Simulation summary

When GaSb (cubic, F-43m) is measured, the electron affinity is 4.06 eV (300 K). At the PBEsol+D3 level, wurtzite gallium antimonide (11-20) (film thickness 4.3 Å) shows an electron affinity of 3.7 eV.
At the PBEsol level, a 2D form of Hf3S4Se2 shows an electron affinity of 5.1 eV.
According to PBE, Sc3Lu2N5 (010) (space group Immm, No. 71) (film thickness 4.6 Å) has an electron affinity of 2.6 eV.
At the HSE06 level, a sheet of InS (space group P63/mmc) (2 layers) shows an electron affinity of 4.3 eV.
At the r²SCAN level, the (110) surface of HfGeTe4 (space group Cmc21) (3.8 Å film) shows an electron affinity of 3.8 eV.
At the HSE06 level, alpha-sodium aluminate (11-20) (film thickness 8.6 Å) shows an electron affinity of 1.6 eV.
At the PBEsol level, the (11-20) surface of Li2Ag2Cl3Br (space group R3m) (9.5 Å film) shows an electron affinity of 3.9 eV.
According to PW91, a slab model of the (010) surface of ZnMgO2 (thickness ≈ 11 Å, indexed as {10-10} in the underlying hexagonal cell, Cd substituted for the outermost Mg) has an electron affinity of 4.5 eV.
According to r²SCAN, NbNiO4 (001) (space group P2/c, No. 13) (film thickness 9.9 Å) has an electron affinity of 7.0 eV.
According to PBE0@PBE, AlGaInAs3 (010) (space group Imm2, No. 44) (film thickness 6.2 Å) has an electron affinity of 4.2 eV.
Experiment gives CaO (Fm-3m) an electron affinity of 0.8 eV (approximate). At the PBEsol+D3(BJ) level, the (001) surface of rock-salt CaO (space group Fm-3m) (19.4 Å film) shows an electron affinity of 1.1 eV.
According to PBE, a (110) slab of sinoite (disilicon dinitride oxide) (film thickness 4.7 Å) has an electron affinity of 3.2 eV.
When SnSe2 (P-3m1) is measured, the electron affinity is 5.18 eV (n-type). At the r2SCAN+rVV10 level, a 2D form of CdI2-type tin diselenide (4 ML) shows an electron affinity of 5.3 eV.
At the r²SCAN level, AlY3N4 (11-20) (space group R-3m, No. 166) (film thickness 8.3 Å) shows an electron affinity of 2.1 eV.
At the PBEsol level, CdPb4STe4 (11-20) (space group R3m, No. 160) (film thickness 6.6 Å) shows an electron affinity of 4.3 eV.
When ZnSe (F-43m) is measured, the electron affinity is 4.09 eV (approximate value). At the PBEsol level, wurtzite zinc selenide (10-10) (space group P63mc, No. 186) (film thickness 10.3 Å) shows an electron affinity of 4.0 eV.
According to PBE, a 2D form of GeBi2Te4 (space group R3m, No. 160) (layer count 1) (remark: doubtful) has an electron affinity of 4.2 eV.
In the lab, the (10-10) surface of ZnO (P63mc) shows an electron affinity of 4.6 eV (single crystal, (10-10) face, sputtered and annealed, extrapolated to time zero after annealing, ARUPS). According to PBE, a (10-10) slab of ZnO (zinc oxide) (film thickness 8.5 Å) has an electron affinity of 4.8 eV.
According to PBE, B1 rubidium fluoride (001) (film thickness 11.5 Å) has an electron affinity of 0.8 eV.
According to HSE06@PBE, beta-GaInO3 (100) (film thickness 6.5 Å) has an electron affinity of 4.7 eV.
At the r²SCAN level, Si5C (100) (space group I-4m2, No. 119) (5.3-Å-thick slab passivated with hydrogen) shows an electron affinity of 3.8 eV.
At the HSE06 level, a sheet of Hf3SeS5 (space group P31m) (1 layer) shows an electron affinity of 4.9 eV.
According to PBE+D3(BJ), a 2D form of SnMg2Br6 (space group C2/m, No. 12) (layer count 1) has an electron affinity of 3.4 eV.
According to PBEsol, the (11-20) surface of TlYS2 (space group R-3m) (4.0 Å film) has an electron affinity of 3.0 eV.
According to r²SCAN, tetragonal silicon disulfide (110) (space group I-42d, No. 122) (film thickness 7.8 Å) has an electron affinity of 4.3 eV.
According to AM05, a 2D form of BiSbTe3 (remark: doubtful) has an electron affinity of 4.2 eV.
At the LDA level, SnGe4Si (11-20) (space group P3m1, No. 156) (6.2-Å-thick slab passivated with hydrogen) shows an electron affinity of 3.6 eV.
According to PBEsol, AlGa3P3As (11-20) (space group R3m, No. 160) (film thickness 7.8 Å) has an electron affinity of 4.3 eV.
According to PBE, rocksalt yttrium nitride (001) (space group Fm-3m, No. 225) (film thickness 12.3 Å) has an electron affinity of 3.0 eV.
According to PBEsol, Sn2SSe (11-20) (space group R-3m, No. 166) (film thickness 8.3 Å) has an electron affinity of 3.8 eV.
According to PBE, a (11-20) slab of PbSb2O6 (lead metaantimonate) (space group P-31m, No. 162) (film thickness 10.8 Å) has an electron affinity of 4.9 eV.
At the PBEsol level, AlTlPAs (11-20) (space group P3m1, No. 156) (film thickness 4.1 Å) shows an electron affinity of 3.9 eV.